DFT results

A neutral O vacancy (Vac_O) (site 1 of 3) in VKS2O8 (C2/m) (cell size N_atoms = 36) was studied in r2SCAN+D3(BJ), where its computed largest energy gap near the Fermi level equals 0.734 eV and its computed HOMO-LUMO gap equals 0.615 eV.
The (110) surface of Ba2MgBi2 (Cmc21) (4.8 Å film) was studied in hybrid DFT (HSE06), where its ionization energy equals 3.46 eV.
Co substituting for Ga in hexagonal InGaO3 (P63/mmc) (1 in 8) was studied in r2SCAN+rVV10, where its M_tot per cell equals 4 Bohr magnetons and its highest spin moment of any atom equals 2.958 Bohr magnetons.
Within DFT-PBEsol, SnInCa4Ge4 (P4/m) is found to have an electronic density of states near the Fermi level (within about 0.4 eV) of 0.413 states/eV per atom.
A neutral K vacancy (V_K) (9-fold site) in Bi2K2RbCs3 (P3m1) (relative to the pure elements, supercell of 32 atoms) was studied in DFT (r2SCAN), where its E_f equals 1.30 eV.
Sb at the Ca position (Sb_Ca) in perovskite MoCaO3 (12.5% Sb substitution) was studied in DFT-PBEsol, where its electronic density of states near the Fermi level (within about 0.4 eV) equals 0.512 states/eV per atom.
Fe at the Ni position (Fe_Ni) (5-fold site) in Ni3MnSr2Ge4 (C222) (1 of 9 replaced) was studied in optPBE-vdW (remark: doubtful: it includes the strain energy of another functional's geometry), where its substitution energy equals 0.96 eV.
Hg substituting for Al (13-fold site) in Ti6Ir7Al16 (Fm-3m) (1 in 16) was studied in AM05, where its electronic density of states near the Fermi level (within about 0.4 eV) equals 0.582 states/eV per atom.